First-principles data

When the HfMoTc (041) surface (Cmcm) is calculated with DFT-r2SCAN, the specific surface energy is 2.90 J m-2.
We ran r²SCAN+rVV10 on the PbZr4S8 (0001) surface (R-3m) and found that its specific surface energy is 0.29 J m-2.
When the SbPO2F6 (1-11) surface (P-1) is calculated with r²SCAN+rVV10, the specific surface energy is 0.14 J m-2.
We ran DFT-r2SCAN on the Sc7Al8TaF48 (111) surface (P-1) and found that its specific surface energy is 0.77 J m-2.
We ran DFT-r2SCAN on the Ba2Sn3S8 (201) surface (C2/m) and found that its specific surface energy is 0.33 J m-2.
When the HfSn15H64 (010) surface (P1) is calculated with r²SCAN+rVV10, the specific surface energy is 0.07 J m-2.
We ran DFT-r2SCAN on a (110)-oriented surface of CsVOF4 (cesium oxotetrafluorovanadate(V)) (Pnma) (remark: perhaps lowered by a distortion) and found that its specific surface energy is 0.16 J m-2.
We ran DFT-r2SCAN on a (210)-oriented surface of TiP2 (titanium diphosphide) (Pnma) and found that its specific surface energy is 1.10 J m-2.
We ran DFT-r2SCAN on the (131) surface of BaYCuSe3 (Cmcm) and found that its specific surface energy is 0.59 J m-2.
We ran r²SCAN+rVV10 on the ScIn15Sb16 (001) surface (Cm) and found that its specific surface energy is 0.48 J m-2.
We ran r²SCAN+rVV10 on the (20-1) surface of Bi4As3Se (Pm) and found that its specific surface energy is 0.44 J m-2.
When the (10-1) surface of NaSb (P21/c) is calculated with r²SCAN+rVV10, the specific surface energy is 0.34 J m-2.
When the Ag2HfBr6 (01-15) surface (R-3) is calculated with r²SCAN+D4, the specific surface energy is 0.15 J m-2.
When the MgZnSnO4 (103) surface (P4122) is calculated with DFT-r2SCAN (remark: may be polar), the specific surface energy is 1.59 J m-2.
When the YTa3N6 (10-2) surface (P21/m) is calculated with DFT-r2SCAN, the specific surface energy is 1.18 J m-2.
We ran r²SCAN+rVV10 on the (100) surface of Tl2ZnSiTe4 (I-42m) and found that its specific surface energy is 0.32 J m-2.